Simulation summary

Hf₃Mo₂Pd(010) slab (#65), d_slab = 13.7 Å | DFT (PBEsol) | N(E) within ~0.2 eV of EF: 1.016 states/eV per atom
Ag8Sb (I4/mmm), (100) surface, 8.7 Å film | DFT-LDA | N(E) within ~0.2 eV of EF: 0.274 states/eV per atom
Sr₆Rh₂Ag(101̄0) slab (#162), d_slab = 12.7 Å | HSE06 hybrid DFT | N(E) within ~0.2 eV of EF: 0.542 states/eV per atom
L21 NbNi₂Ga(110) slab, d_slab = 4.2 Å | DFT (PBEsol) | N(E) within ~0.2 eV of EF: 0.856 states/eV per atom
VW₂Cr₃(101) slab (#123), d_slab = 11.2 Å | DFT (PBEsol) | N(E) within ~0.2 eV of EF: 0.805 states/eV per atom
CaLaCuGa(110) slab (#216), d_slab = 12.8 Å | HSE06 hybrid DFT | N(E) within ~0.2 eV of EF: 0.571 states/eV per atom
Co₂NiSi₃, slab model of the (112̄0) surface, ~8 Å thick ({110} of the parent cubic lattice), outermost Co replaced by Ir | r2SCAN meta-GGA | N(E) within ~0.2 eV of EF: 0.470 states/eV per atom
MnCo3 (P-6m2), (11-20) surface, 4.9 Å film | DFT (PBEsol) | N(E) within ~0.2 eV of EF: 1.358 states/eV per atom | spin polarization P close to the Fermi level: -26.86 %
SrRuNiO₆ (#149) | LDA+SOC | N(E) within ~0.2 eV of EF: 0.729 states/eV per atom | highest spin moment of any atom: 0.826 μ_B | largest absolute orbital contribution to an atom's magnetic moment: 0.037 μ_B
LaRhAsO(100) slab (#129), d_slab = 4.1 Å | HSE06 hybrid DFT | N(E) within ~0.2 eV of EF: 0.697 states/eV per atom
Ag₃Ga₂(0001) slab (#148), d_slab = 10.7 Å | r2SCAN+SOC | N(E) within ~0.2 eV of EF: 0.275 states/eV per atom
BaAgSi(001) slab (#198), d_slab = 10.2 Å | DFT (PBEsol) | N(E) within ~0.2 eV of EF: 0.595 states/eV per atom
ScAg₂Zn(110) slab (#63), d_slab = 10.2 Å | DFT (PBEsol) | N(E) within ~0.2 eV of EF: 0.477 states/eV per atom
Pd₂NiAu(112̄0) slab (#166), d_slab = 4.1 Å | r2SCAN meta-GGA | N(E) within ~0.2 eV of EF: 0.657 states/eV per atom | spin polarization P close to the Fermi level: -51.32 % | highest spin moment of any atom: 1.204 μ_B
Rb₄Hg₂O(010) slab (#12), d_slab = 4.2 Å | DFT (PBEsol) | N(E) within ~0.2 eV of EF: 0.614 states/eV per atom
Zr₂TiN (#71) | vdW-DF3-opt2 | N(E) within ~0.2 eV of EF: 0.802 states/eV per atom | average vF: 2.806 10⁵ m/s